DFT results

formula, symmetry, case, functional, result
Sc5Se5Te, #2, "neutral selenium monovacancy (site 2 of 3), supercell size: 33 atoms", DFT-r2SCAN, mean outward shift of the defect site's first shell of neighbours 0.065 Å; largest shift of a host atom 0.183 Å
Ba5In2Sn, #69, -, optPBE-vdW, density of states within about 0.4 eV of the Fermi level 1.123 states/eV per atom